First-principles data

amorphous HfO2 surface with an OH density of 6.7 nm⁻², reaction Hf(NMe2)4 → HfC8H24N4(H)* (in which the surface's O-H bond parts, with what it took from the surface in brackets; Hf(NMe2)4 = tetrakis(dimethylamido)hafnium) at a full inhibitor layer of methoxytrimethylsilane (bound by SiMe3(OMe) + H* → SiC3H9* + CH4O; 2.5 per nm²), 1.19 nm² periodic slab model by ωB97M-V//r²SCAN+rVV10 (remark: not checked against measurements; an unconfirmed saddle; one patch of a glass that a learned potential made) → energy of the transition state with respect to the separated reactants -0.62 eV, activation barrier relative to the adsorbed state 0.43 eV, shift of the transition-state energy by the inhibitor, inhibited less uninhibited surface, each at its best site 2.02 eV
bare Cu(111), reaction [C4H9S]* + Hf(MeCp)2Me(OMe) → Me* + [C4H9S]Hf(MeCp)2(OMe)* (Hf(MeCp)2Me(OMe) = methoxo(methyl)bis(methylcyclopentadienyl)hafnium) at a full inhibitor layer of butanethiol (bound by BuSH → C4H9S* + ½ H2; 6.1 per nm²), 1.48 nm² cell by rev-vdW-DF2//r²SCAN+rVV10 (remark: not checked against measurements; a higher saddle may lie on the way; an inhibitor lifts off the surface, over an unknown barrier; includes a rearrangement of the surface; the top may be a constrained point on the way into the layer) → energy of the transition state with respect to the separated reactants 1.83 eV
clean (100)-oriented TiN surface, reaction Ru(tmm)(CO)3 → Ru(tmm)(CO)2* + CO* (Ru(tmm)(CO)3 = tricarbonyl(trimethylenemethane)ruthenium) at a full inhibitor layer of trimethoxy(propyl)silane (bound by Si(nPr)(OMe)3 → SiC5H13O2* + CH3O*; 1.7 per nm²), less one molecule per cell,, 1.78 nm² periodic slab model by r²SCAN+rVV10 (remark: not checked against measurements) → energy of the transition state with respect to the separated reactants -0.67 eV, activation barrier relative to the adsorbed state 1.02 eV, shift of the transition-state energy by the inhibitor, inhibited less uninhibited surface, each at its best site 0.10 eV, energy change of reaction from isolated reactants to adsorbed products -0.99 eV
amorphous Ta2O5 surface with an OH density of 4.7 nm⁻², reaction MoOF4 → MoOF3* + F*, 1.27 nm² periodic slab model by r²SCAN+rVV10 (remark: this method missed its lab check on barriers; one patch of a glass that a learned potential made; the slab has a lower form) → energy of the transition state with respect to the separated reactants -1.30 eV
amorphous Si3N4 film surface with NH2 and NH site densities of 4.3 and 4.3 nm⁻², respectively, reaction [C4H11O3Si]* + Mo(CO)6 → [C4H11O3Si]Mo(CO)5* + CO at a full inhibitor layer of butyltrihydroxysilane (bound by Si(nBu)(OH)3 + NH2* → SiC4H11O3* + NH3; 3.4 per nm²), 1.16 nm² periodic slab model by rev-vdW-DF2//r²SCAN+rVV10 (remark: not checked against measurements; from a constrained structure, not a true saddle; its edge-sharing tetrahedra may be unusually reactive; one patch of a glass that a learned potential made; the slab has a lower form) → energy of the transition state with respect to the separated reactants 1.43 eV, activation barrier relative to the adsorbed state 1.86 eV
clean tungsten (110) surface, reaction Zr(NMe2)4 → C8H23N4Zr* + H* (by C-H scission; Zr(NMe2)4 = tetrakis(dimethylamido)zirconium) at a full inhibitor layer of bis(dimethylamino)dimethylsilane (bound by SiMe2(NMe2)2 → SiC4H12N* + C2H6N*; 1.3 per nm²), 1.48 nm² periodic slab model by rev-vdW-DF2//r²SCAN+rVV10 (remark: not checked against measurements) → energy of the transition state with respect to the separated reactants 0.93 eV, activation barrier relative to the adsorbed state 1.60 eV, shift of the transition-state energy by the inhibitor, inhibited less uninhibited surface, each at its best site 4.14 eV
amorphous ZrO2, reaction Zr-O + H2O → Zr-OH + H-O of one molecule with one Zr-O bond, at one 2.05 Å bond picked as typical, with the attacked Zr bonded to 7 O, and the leaving O to 3 Zr at angles of 98° and 140° to the bond by rev-vdW-DF2 on r²SCAN+rVV10 geometries (remark: barely checked against measurements; a learned potential made the glass; other bonds change too; probably about 0.2 eV too low, to judge by coupled cluster on molecules; the search is unsure in glasses with a metal; the attacked bond doesn't fully break) → energy of the activated complex relative to the free gas and the bare glass 1.72 eV, activation barrier ΔE‡ referenced to the molecule's most stable precursor state at the bond 0.17 eV
SiBCN glass (H atomic fraction 8%, model stoichiometry Si28B24N54C8H10), reaction Si-C + H2O → Si-OH + H-C of one molecule with one Si-C bond, mean from a sample of 3 typical bonds by r²SCAN+rVV10 (remark: barely checked against measurements; the glass is a bond-switching model; this glass's gap and easiest reactions may be those of defects; probably about 0.2 eV too low, to judge by coupled cluster on molecules; many such bonds gave no path; at some sites the attacked bond doesn't fully break) → energy of the activated complex relative to the free gas and the bare glass 2.82 eV, activation barrier ΔE‡ referenced to the molecule's most stable precursor state at the bond 1.89 eV
clean ruthenium (0001) surface, reaction RuO4 → RuO3* + O* at a full inhibitor layer of (dimethylamino)trimethylsilane (bound by SiMe3(NMe2) → SiC5H14N* + ½ H2; 1.9 per nm²), 1.57 nm² periodic slab model by rev-vdW-DF2//r²SCAN+rVV10 (remark: not checked against measurements; from a constrained structure, not a true saddle; the inhibitors move aside, over an unknown barrier) → energy of the transition state with respect to the separated reactants -3.70 eV, shift of the transition-state energy by the inhibitor, inhibited less uninhibited surface, each at its best site 0.84 eV
amorphous SiO2 surface with an OH density of 4.1 nm⁻², reaction [CHO2]* + HfCp(NMe2)3 → NMe2* + [CHO2]Hf(C5H5)(NMe2)2 (HfCp(NMe2)3 = (cyclopentadienyl)tris(dimethylamido)hafnium) at a full inhibitor layer of HCOOH (bound by HCOOH + OH* → CHO2* + H2O; 4.1 per nm²), 1.45 nm² periodic slab model by ωB97M-V//r²SCAN+rVV10 (remark: not checked against measurements; one patch of a glass that a learned potential made; the slab has a lower form) → energy of the transition state with respect to the separated reactants 0.53 eV, activation barrier relative to the adsorbed state 1.25 eV, energy change of reaction from isolated reactants to adsorbed products -0.47 eV, reaction energy including product desorption, relative to the separated reactants -0.69 eV
amorphous Al2O3 with 7.2 OH per nm², reaction O-H* + MoOCl4 → O-MoOCl3* + HCl at a full inhibitor layer of ethanol (bound by EtOH + OH* → C2H5O* + H2O; 5.4 per nm²), 1.11 nm² cell by r²SCAN+rVV10 (remark: not checked against measurements; an unconfirmed saddle; one patch of a glass that a learned potential made; the slab has a lower form) → energy of the transition state with respect to the separated reactants -0.04 eV, activation barrier relative to the adsorbed state 0.48 eV, shift of the transition-state energy by the inhibitor, inhibited less uninhibited surface, each at its best site 1.23 eV
amorphous Si36O75H6 cell representing SiO2 with one OH per six silicon atoms, reaction Si-O + HCl → Si-Cl + H-O of one molecule with one Si-O bond, mean from a sample of 3 typical bonds by r²SCAN on r²SCAN+rVV10 geometries (remark: barely checked against measurements; the glass is a bond-switching model; probably about 0.2 eV too low, to judge by coupled cluster on molecules; at some sites the attacked bond doesn't fully break; at some sites it includes a lasting rearrangement of the glass) → energy of the activated complex relative to the free gas and the bare glass 1.91 eV
bare Co(0001), reaction Hf(NMe2)4 → C8H23HfN4* + H* (by C-H scission; Hf(NMe2)4 = tetrakis(dimethylamido)hafnium) at a full inhibitor layer of (dimethylamino)trimethylsilane (bound by SiMe3(NMe2) → SiC5H14N* + ½ H2; 2.0 per nm²), less one molecule per cell,, 1.47 nm² cell by rev-vdW-DF2//r²SCAN+rVV10 (remark: not checked against measurements; an unconfirmed saddle) → energy of the transition state with respect to the separated reactants -0.41 eV, activation barrier relative to the adsorbed state 0.61 eV